4H-SiC(0001̄) that is otherwise covered with H, reaction SiCl2(g) + CH3* → CH2(SiHCl2)* (insertion in a surface bond) at a surface C atom, C-H at a neighbouring site, 0.98 nm² periodic surface cell; ωB97M-V//r²SCAN+rVV10 (remark: not checked against measurements); adsorption energy before reaction (negative if bound): -0.31 eV; reaction energy (from the separated reactants to the product): -1.49 eV
reaction AlH2(Me-amd)* → AlH2* + Me-amd* on Al-terminated RuAl(100), Me-amd: N,N'-dimethylacetamidinate; optB88-vdW//rev-vdW-DF2 (remark: this method puts whole depositions too far uphill); reaction energy (each species adsorbed separately): -0.04 eV
h-BN-like Al₀.₈₃Sc₀.₁₇N with 16.7% Gd substitution on the cation sublattice, layers constrained to be planar, zero stress, one Al₃₂Sc₈Gd₈N₄₈ special quasirandom structure (SQS); r²SCAN+rVV10; effective coordination number of N: 4.0; mean bond length of N: 2.014 Å
Ca/Nb co-substituted Pca2₁ HfO₂ (Ca on 3.12% of cation sites, Nb on 6.25% of cation sites), σ = 0, Hf₂₉Nb₂CaO₆₄ SQS (one configuration), monodomain, direction 1 = longest axis, direction 3 = +P defined from the fluorite structure; r2SCAN (remark: not checked against measurements); piezoelectric constant d33: -1.4 pm/V; piezoelectric constant d31: -4.5 pm/V; piezoelectric constant d32: -1.8 pm/V; piezoelectric constant d15: -3.3 pm/V; piezoelectric constant d24: 7.4 pm/V; piezoelectric constant d33,f of a clamped film (along c): -3.18 pm/V
the gas-phase oxidative addition Ir(C2H4)Cp + HCl → IrH(C2H4)CpCl; CCSD(T)//ωB97X-D3(BJ) (remark: the same calculation in ωB97M-V missed its lab check on transition metals' reaction enthalpies); reaction enthalpy at 298 K: -188.1 kJ/mol
F on O's site in amorphous In-Ga-Zn oxide (In:Ga:Zn = 1:1:4), at an O site originally bonded to Ga at 1.85 Å, Ga at 1.85 Å, Zn at 1.92 Å; HISS (remark: a learned potential made the glass; not checked against measurements; one site in one model; the ion has left its site, so it's more like an interstitial near a neutral vacancy; includes a lasting rearrangement of the glass); transition level below conduction band (+1/-1): -0.22 eV
bare Al(111), C atom (bonded to 3 H and Si; one of 3 alike) of intact adsorbed SiMe3(NMe2), coverage 0.91 per nm²; r²SCAN ΔSCF on r²SCAN+rVV10 geometries (remark: its lab check passed, but had no case like this; the hole is probably overscreened in this small cell); core-level C 1s binding energy (from the Fermi level, calibrated to one measured line): 285.10 eV
the gas-phase dissociative ionization e⁻ + IrO2H → IrO2⁺ + H + 2 e⁻; CCSD(T)//ωB97X-D3(BJ) (remark: not checked against measurements; some of this molecule's thresholds have a large triples correction); thermochemical threshold energy at 0 K: 13.87 eV
5-layer stack of MoS2 in AbA BcB AbA BcB CbC stacking, sites labeled bottom to top, uppercase for anions and lowercase for cations; r²SCAN+rVV10 (remark: not checked against measurements); conduction band minimum relative to the vacuum above (at K): -4.444 eV; share of the conduction band minimum on layer 1 from the bottom: 0.00 %; share of the conduction band minimum on layer 2 from the bottom: 0.00 %; share of the conduction band minimum on layer 3 from the bottom: 100 %; share of the conduction band minimum on layer 4 from the bottom: 0.00 %; share of the conduction band minimum on layer 5 from the bottom: 0.00 %
gaseous SiFClI⁻, singlet, anion of: chlorofluoroiodosilyl radical; ωB97X-D3(BJ); Si-F distance: 1.651 Å; Si-Cl distance: 2.192 Å; Si-I distance: 2.642 Å; Cl-Si-F angle: 97 degrees; Cl-Si-I angle: 97 degrees; F-Si-I angle: 96 degrees
solute Mn atom at the [11̄0] symmetric tilt CSL boundary Σ19(331) in FCC Cu, Cu-site substitution, d = 1.8 Å from the GB plane, GB area per solute 1.11 nm²; r2SCAN (remark: this method missed its lab check); segregation energy from a substitutional site in bulk Cu (negative if bound): 0.03 eV
substitutional Al on the Ta site in amorphous Ta₂N, mean of the per-site values; RPBE on r²SCAN geometries (remark: not checked against measurements; a learned potential made the glass); substitution energy (against bulk Al and bulk Ta): 0.53 eV
monolayer SnSe (SnS type), +1% in-plane biaxial strain, no polar off-centering, same unit cell as the polar structure; PBEsol (remark: not checked against measurements); energy relative to the polar form: 1.31 meV per 4-atom cell
reaction Ru(acac)* → Ru(CH3C(O)CHC(CH2)O)* + H* on Ru(0001), acac: acetylacetonate; RPBE//rev-vdW-DF2; activation barrier from the adsorbed reactant: 1.06 eV
reaction Rh(acac)3* → Rh(acac)2* + acac* on Si-terminated MnP-type RhSi(011) (axes b < a < c) precovered with 2.5 N(CH3)2 per nm², 1.58 nm² cell, acac: acetylacetonate; optB88-vdW//rev-vdW-DF2 (remark: the same calculation in rev-vdW-DF2 missed its lab check on clean surfaces' barriers; a lower path may have been missed; any barrier to entering the layer is left out); energy of the transition state relative to the gas-phase reactant: -0.28 eV
dehydrated a-SiO₂ surface carrying free OH groups (1.4 per nm²) alongside strained, exposed Si atoms, C atom (in C2H5; bonded to 3 H and C) of reacted AlEt3 (split into C4H10Al (on O) and C2H5 (on Si)), coverage = 0.69/nm2; HSE06 ΔSCF on r²SCAN+rVV10 geometries (remark: its lab check passed, but had no case like this; one small patch, and a learned potential made the glass; the surface is metastable, as it has a lower form; other products may be lower); core-level C 1s binding energy (from the vacuum level of the adsorbate-free surface, calibrated to one measured line): 290.66 eV
gaseous BF(OH)⁻, singlet, anion of: fluoro(hydroxo)boron; ωB97X-D3(BJ); harmonic wavenumber (mode 1 of 6 in ascending order): 500 cm-1; harmonic wavenumber (mode 2 of 6 in ascending order): 561 cm-1; harmonic wavenumber (mode 3 of 6 in ascending order): 900 cm-1; harmonic wavenumber (mode 4 of 6 in ascending order): 1060 cm-1; harmonic wavenumber (mode 5 of 6 in ascending order): 1093 cm-1; harmonic wavenumber (mode 6 of 6 in ascending order): 3912 cm-1
bimolecular surface reaction of Al(CH₃)₃Cl and MoO₂Cl adsorbates to Al(CH₃)₂Cl and MoO₂(CH₃)Cl adsorbates on the (110) face of molybdenum; harmonic transition-state theory on r²SCAN+rVV10//rev-vdW-DF2 (remark: the same calculation in rev-vdW-DF2 missed its lab check on barriers; a pose with a barely broken bond is lower; a lower minimum lies just before the saddle; only an estimate, as no saddle converged; further bonds break past the saddle); log10 of the forward rate constant in s⁻¹ (200 °C, per site at unit coverages): 10.3; log10 of the forward rate constant in s⁻¹ (300 °C, per site at unit coverages): 10.3; log10 of the forward rate constant in s⁻¹ (400 °C, per site at unit coverages): 10.3
amorphous indium gallium zinc oxide with an atomic ratio of In:Ga:Zn = 1:1:2, O atom (bonded to 1 In, 1 Ga and 2 Zn; 2.62 Å from the defect) at interstitial H (charge -1; as H on metal; nearest metals Zn at 1.7 Å, Zn at 1.8 Å, Ga at 2.2 Å, Zn at 2.9 Å and Zn at 3.1 Å); HSE06 on r²SCAN geometries (remark: such values missed their lab check; a learned potential made the glass; usually not the lowest form at this charge; includes a lasting rearrangement of the glass); quadrupole coupling C_Q of ¹⁷O: 3.54 MHz
WOCl₄(ads) on Si-terminated WSi₂(112), tetragonal phase; RPBE//rev-vdW-DF2 (remark: the same calculation in rev-vdW-DF2 missed its lab check; some starts fell apart, so it may be short-lived); adsorption energy (negative if bound): -0.83 eV; formation energy (against W(s), HCl(g), H2O(g) and H2(g)): -2.05 eV
interstitial H in amorphous In-Ga-Zn oxide (In:Ga:Zn = 1:2:1), charge -1, as a hydroxyl whose O is bonded to Ga at 1.90 Å, In at 2.27 Å, In at 2.60 Å, with the next O 2.24 Å from H; r2SCAN (remark: a learned potential made the glass; this method's wavenumbers just missed their lab check); harmonic O-H stretch wavenumber: 3610 cm-1; O-H bond length: 0.973 Å; Bader charge of H: 0.61 e
amorphous indium gallium zinc oxide with an atomic ratio of In:Ga:Zn = 3:2:1, O atom (bonded to 2 In and 1 Ga; 2.09 Å from the defect) at an O vacancy holding one H (charge -1; as H on metal; the missing O was bonded to 3 In and 1 Ga; nearest metals Ga at 1.6 Å, In at 1.7 Å, In at 2.3 Å, In at 2.5 Å and Ga at 3.7 Å); r2SCAN (remark: such values missed their lab check; a learned potential made the glass; it may ionize in a larger cell; metals trap two of the electrons, and in HSE06 such forms are almost never as stable as charge +1); quadrupole coupling C_Q of ¹⁷O: 5.41 MHz; field-gradient asymmetry η: 0.09
gas-phase reaction SrMe2 → SrMe + Me; a collision-limit estimate on CCSD(T)//PBE0-D3(BJ) (remark: not checked against measurements); log10 of an upper bound on the high-pressure rate constant in s⁻¹ (200 °C): -5.1; log10 of an upper bound on the high-pressure rate constant in s⁻¹ (300 °C): -1.4; log10 of an upper bound on the high-pressure rate constant in s⁻¹ (400 °C): 1.2
Ir; HSE06 (remark: not checked against measurements); Fermi surface area summed over both spins: 78.2 Å⁻²; mean Fermi velocity: 10.3 ×10⁵ m/s; density of states at the Fermi level: 0.705 states/(eV atom)